Computed values

HSE06 ΔSCF on r²SCAN+rVV10 geometries predicts that a surface Al atom (bonded to 3 O, and to Cl of the adsorbate; 0.5 Å above the adsorbate-free surface's top heavy atom) beside the adsorbed product of the step SiMe3Cl → SiMe3* + Cl* on clean α-Al2O3(0001) (coverage 0.73 per nm²) (remark: its lab check passed, but had no case like this; the product may have lower forms) has an Al 2p3/2 relative binding energy (substrate line set to zero) of -0.75 eV.